Simulation summary

Al₃CuAgLa (No. 187) by PBEsol (remark: without LO-TO splitting) => highest Γ-point phonon frequency 401 cm⁻¹